1. thermal ALD of TiN on N/Ti-terminated TiN(100) using TiBr4 and then (CH3)2NNH2, doses: 10 Pa for 2 s then 100 Pa for 10 s, with 5 s purges: a mean-field microkinetic model on rev-vdW-DF2 (worse than guessing on published processes) (remark: this model missed its lab check; the model lacks some of a nitride's states, so a lack of growth may be false; whether it grows is reversed if a metal atom can join or leave the film with one halogen; no growth of TiN; that may be false, as this functional puts deposition too far uphill) net N growth per cycle at 100 °C 0.00 atoms/nm², net Ti growth per cycle at 100 °C 0.00 atoms/nm², net N growth per cycle at 200 °C 0.00 atoms/nm², net Ti growth per cycle at 200 °C 0.00 atoms/nm², net N growth per cycle at 300 °C 0.00 atoms/nm², net Ti growth per cycle at 300 °C 0.00 atoms/nm²